DFT results

crystal  case  functional  remark  quadrupole coupling C_Q of ¹¹⁵In [MHz]
amorphous InGaZnO4 (cooled at 270 K/ps)  In atom (bonded to 5 O and 1 H; to 6 O without the defect; 2.35 Å from the defect) at an O vacancy holding two H (charge +2; as one H on metal and a hydroxyl; the missing O was bonded to 2 In and 1 Ga; nearest metals Ga at 1.8 Å, In at 2.4 Å, Zn at 2.9 Å, In at 3.0 Å and In at 3.7 Å)  LAK on r2SCAN geometries  such values missed their lab check, which had only other elements; a learned potential made the glass  -317